With LAK on r²SCAN geometries, we obtain for an H atom (of a hydroxyl; nearest O at 0.967 and 2.54 Å; its O has Zn at 2.02 Å (which has 4 O), Ga at 2.10 Å (5 O), Zn at 2.28 Å (3 O)) at interstitial H (charge -1; as a hydroxyl; nearest metals Zn at 2.3 Å, Zn at 2.5 Å, Ga at 2.6 Å, Ga at 2.6 Å and Zn at 2.7 Å) in amorphous In-Ga-Zn-O (In:Ga:Zn = 1:3:6) (remark: such values missed their lab check, which had only other elements; a learned potential made the glass; it may ionize in a larger cell; metals trap two of the electrons, and in HSE06 such forms are almost never as stable as charge +1) a ²H quadrupole coupling C_Q (eQV_zz/h) of 0.301 MHz and a quadrupolar asymmetry of 0.01. With LAK on r²SCAN geometries, we obtain for an H atom (neighbours Ga at 1.58 Å (which has 3 O); nearest O at 2.55 and 2.56 Å) at an O vacancy holding one H (charge +1; as H on metal; the missing O was bonded to 3 Ga; nearest metals Ga at 1.9 Å, Ga at 2.2 Å, Ga at 2.6 Å, Ga at 2.7 Å and Ga at 2.9 Å) in Ga2O3 with an amorphous structure (remark: such values missed their lab check, which had only other elements; a learned potential made the glass) a ²H quadrupole coupling C_Q (eQV_zz/h) of 0.073 MHz and a quadrupolar asymmetry of 0.03. Calculations on an H atom (of a hydroxyl; nearest O at 0.980 and 1.80 Å; its O has Zn at 1.99 Å (which has 4 O), In at 2.23 Å (6 O), In at 2.35 Å (5 O)) at interstitial H (charge -1; as a hydroxyl; nearest metals Zn at 2.2 Å, Zn at 2.2 Å, Zn at 2.6 Å, In at 2.7 Å and In at 2.9 Å) in amorphous indium-zinc oxide (1:2 In:Zn) with HSE06 on r²SCAN geometries (remark: such values missed their lab check, which had only other elements; a learned potential made the glass; it may ionize in a larger cell; metals trap two of the electrons, and in HSE06 such forms are almost never as stable as charge +1) yield a ²H quadrupole coupling C_Q (eQV_zz/h) of 0.242 MHz and a quadrupolar asymmetry of 0.09. With HSE06 on r²SCAN geometries, we obtain for an H atom (of a hydroxyl; nearest O at 1.002 and 1.64 Å; its O has Ga at 1.84 Å (which has 4 O), In at 2.11 Å (6 O)) at an O vacancy holding two H (charge +2; as one H on metal and a hydroxyl; the missing O was bonded to 1 In, 1 Ga and 1 Zn; nearest metals Zn at 1.9 Å, Ga at 2.1 Å, In at 2.9 Å, Ga at 3.3 Å and Ga at 3.3 Å) in amorphous In-Ga-Zn-O (In:Ga:Zn = 1:2:1) (remark: such values missed their lab check, which had only other elements; a learned potential made the glass) a ²H quadrupole coupling C_Q (eQV_zz/h) of 0.185 MHz and a quadrupolar asymmetry of 0.13. Calculations on an H atom (neighbours In at 1.86 Å (which has 3 O), In at 2.07 Å (5 O); nearest O at 2.54 and 2.64 Å) at an O vacancy with one H 2.5 Å away (charge -1; as H on metal; the missing O was bonded to 2 In and 1 Ga; the metals nearest to the vacant site are In at 1.4 Å, Ga at 1.6 Å, In at 2.2 Å, In at 3.2 Å and In at 3.5 Å) in amorphous In-Ga-Zn-O (In:Ga:Zn = 10:1:1) with DFT-r2SCAN (remark: such values missed their lab check, which had only other elements; a learned potential made the glass; metals trap two of the electrons, and in HSE06 such forms are almost never as stable as charge +1) yield a ²H quadrupole coupling C_Q (eQV_zz/h) of 0.036 MHz and a quadrupolar asymmetry of 0.67. With DFT-r2SCAN, we obtain for an H atom (neighbours Ga at 1.54 Å (which has 4 O); nearest O at 2.59 and 2.59 Å; H at 2.26 Å) at an O vacancy holding two H (charge 0; as two H on metals; the missing O was bonded to 1 In and 2 Ga; nearest metals Ga at 1.9 Å, Ga at 2.0 Å, In at 2.5 Å, In at 3.1 Å and In at 3.3 Å) in amorphous indium-gallium oxide (2:1 In:Ga) (remark: such values missed their lab check, which had only other elements; a learned potential made the glass) a ²H quadrupole coupling C_Q (eQV_zz/h) of 0.076 MHz and a quadrupolar asymmetry of 0.06. Calculations on an H atom (neighbours Ga at 1.60 Å (which has 3 O), In at 2.12 Å (5 O); nearest O at 2.51 and 2.75 Å) at an O vacancy holding one H (charge -1; as H on metal; the missing O was bonded to 1 In, 1 Ga and 1 Zn; nearest metals Ga at 1.7 Å, In at 2.0 Å, Zn at 2.2 Å, Ga at 3.2 Å and Ga at 3.7 Å) in amorphous In-Ga-Zn-O (In:Ga:Zn = 1:4:1) with DFT-r2SCAN (remark: such values missed their lab check, which had only other elements; a learned potential made the glass; metals trap two of the electrons, and in HSE06 such forms are almost never as stable as charge +1) yield a ²H quadrupole coupling C_Q (eQV_zz/h) of 0.077 MHz and a quadrupolar asymmetry of 0.11. Calculations on an H atom (of a hydroxyl; nearest O at 0.983 and 1.65 Å; its O has Zn at 2.05 Å (which has 4 O), In at 2.13 Å (6 O), In at 2.26 Å (5 O)) at interstitial H (charge -1; as a hydroxyl; nearest metals In at 2.4 Å, In at 2.5 Å, Zn at 2.6 Å, In at 2.7 Å and In at 2.8 Å) in amorphous indium-zinc oxide (2:1 In:Zn) with LAK on r²SCAN geometries (remark: such values missed their lab check, which had only other elements; a learned potential made the glass; it may ionize in a larger cell; metals trap two of the electrons, and in HSE06 such forms are almost never as stable as charge +1; includes a lasting rearrangement of the glass) yield a ²H quadrupole coupling C_Q (eQV_zz/h) of 0.222 MHz and a quadrupolar asymmetry of 0.11. With DFT-r2SCAN, we obtain for an H atom (neighbours Ga at 1.55 Å (which has 3 O); nearest O at 2.37 and 2.57 Å) at interstitial H (charge -1; as H on metal; nearest metals Ga at 1.5 Å, Ga at 2.5 Å, Ga at 2.8 Å, Ga at 3.0 Å and Ga at 3.1 Å) in amorphous gallium-zinc oxide (2:1 Ga:Zn) (remark: such values missed their lab check, which had only other elements; a learned potential made the glass; usually not the lowest form at this charge) a ²H quadrupole coupling C_Q (eQV_zz/h) of 0.081 MHz and a quadrupolar asymmetry of 0.04. With LAK on r²SCAN geometries, we obtain for an H atom (neighbours Zn at 1.81 Å (which has 3 O), In at 1.88 Å (3 O); nearest O at 2.78 and 2.86 Å) at an O vacancy holding one H (charge +1; as H on metal; the missing O was bonded to 2 In and 2 Zn; nearest metals Zn at 2.0 Å, In at 2.1 Å, In at 2.4 Å, Zn at 2.5 Å and Zn at 3.5 Å) in amorphous In-Ga-Zn oxide (In:Ga:Zn = 2:1:3) (remark: such values missed their lab check, which had only other elements; a learned potential made the glass) a ²H quadrupole coupling C_Q (eQV_zz/h) of 0.037 MHz and a quadrupolar asymmetry of 0.74. Calculations on an H atom (neighbours In at 1.77 Å (which has 5 O), Zn at 1.85 Å (4 O); nearest O at 2.27 and 2.48 Å) at interstitial H (charge -1; as H on metal; nearest metals In at 1.8 Å, Zn at 1.9 Å, In at 2.8 Å, Zn at 2.9 Å and In at 2.9 Å) in amorphous indium-zinc oxide (5:1 In:Zn) with LAK on r²SCAN geometries (remark: such values missed their lab check, which had only other elements; a learned potential made the glass; usually not the lowest form at this charge) yield a ²H quadrupole coupling C_Q (eQV_zz/h) of 0.075 MHz and a quadrupolar asymmetry of 0.04. Calculations on an H atom (of a hydroxyl; nearest O at 0.974 and 2.34 Å; its O has In at 2.11 Å (which has 6 O), In at 2.20 Å (6 O), In at 2.33 Å (6 O)) at interstitial H (charge +1; as a hydroxyl; nearest metals In at 2.5 Å, In at 2.6 Å, In at 2.6 Å, In at 3.0 Å and In at 3.4 Å) in amorphous In2O3 with DFT-r2SCAN (remark: such values missed their lab check, which had only other elements; a learned potential made the glass) yield a ²H quadrupole coupling C_Q (eQV_zz/h) of 0.273 MHz and a quadrupolar asymmetry of 0.04. With HSE06 on r²SCAN geometries, we obtain for an H atom (neighbours In at 1.77 Å (which has 4 O); nearest O at 2.61 and 2.74 Å) at an O vacancy holding two H (charge 0; as two H on metals; the missing O was bonded to 1 In and 2 Zn; nearest metals Zn at 1.9 Å, In at 2.1 Å, Zn at 2.1 Å, Zn at 2.8 Å and Zn at 3.0 Å) in amorphous In-Ga-Zn-O (In:Ga:Zn = 5:1:6) (remark: such values missed their lab check, which had only other elements; a learned potential made the glass; includes a lasting rearrangement of the glass) a ²H quadrupole coupling C_Q (eQV_zz/h) of 0.052 MHz and a quadrupolar asymmetry of 0.04. With LAK on r²SCAN geometries, we obtain for an H atom (neighbours In at 1.80 Å (which has 4 O); nearest O at 2.85 and 2.88 Å) at interstitial H (charge -1; as H on metal; nearest metals In at 1.8 Å, In at 3.1 Å, In at 3.4 Å, In at 3.5 Å and In at 3.5 Å) in amorphous In-Ga-Zn-O (In:Ga:Zn = 4:1:1) (remark: such values missed their lab check, which had only other elements; a learned potential made the glass; usually not the lowest form at this charge) a ²H quadrupole coupling C_Q (eQV_zz/h) of 0.051 MHz and a quadrupolar asymmetry of 0.01.